{"formula": "Zr2Au", "sg": "I4/mmm", "case": "(100) surface, 9.9 Å film", "xc": "PET-MAD-S 1.6 (machine-learned potential)", "surface formation energy [J/m^2]": 1.98}
{"formula": "orthorhombic WGeSi(100) slab", "sg": "Cmcm", "case": "9.3 Å film", "xc": "PBE", "surface formation energy [J/m^2]": 1.87}